Calculated properties

Ca4Ti3O10 [#139] was studied in rigid-ion Morse (force field), where its elastic constant C44 equals 88.60 GPa, its Poisson's ratio (Hill average) equals 0.270, its longitudinal speed of sound in a polycrystal equals 8.497 km/s, its transverse speed of sound in a polycrystal equals 4.766 km/s and its elastic Debye temperature equals 693.0 K. Bi2Sb2S3 [#166] was studied in PET-OMAD-S+D3(BJ) (machine-learned potential), where its elastic constant C44 equals 37.23 GPa and its Poisson's ratio (Hill average) equals 0.311.